Simulation summary

MnSnGeO$_6$ in P4$_2$nm, no. 102 | r2SCAN+U | opposite-spin valence band edge below the VBM 0.11 eV | opposite-spin conduction band edge above the CBM 0.97 eV